When BaHfAs2 [R-3m] is calculated with DFT-PBEsol, the elastic Debye temperature is 258.8 K.
When PtAgCu2 [P4/mmm] is calculated with DFT-PBEsol, the elastic Debye temperature is 289.5 K.
We ran DFT-PBEsol on Cs2MgBr4 [I4/mmm] and found that its elastic Debye temperature is 136.8 K.
We ran DFT-PBEsol on Zr2O [Pnnm] and found that its elastic Debye temperature is 500.2 K.